{"formula": "bare W(110) surface relative to amorphous SiO2 with 4.1 OH nm⁻²", "case": "initial uptake of (cyclopentadienyl)tris(dimethylamido)hafnium after the inhibitor butyl(dimethylamino)dimethylsilane (100 Pa; a layer with a one-molecule gap in each cell wherever it stays), under 10 Pa of precursor", "xc": "transition-state theory on r2SCAN+rVV10 (no better than guessing on published processes)", "remark": "this method missed its lab check on sticking probabilities; first steps on ideal surfaces, not a film's selectivity; one patch of a glass that a learned potential made; the slab has a lower form; this approach missed its lab check on selectivity; uptake on SiO2 may be too high; uptake on W(110) is rough", "log10 of the uptake rate on W(110) over that on SiO2 (150 °C)": -1.2, "log10 of the uptake rate on W(110) over that on SiO2 (250 °C)": -2.2, "log10 of the uptake rate on W(110) over that on SiO2 (350 °C)": -2.4}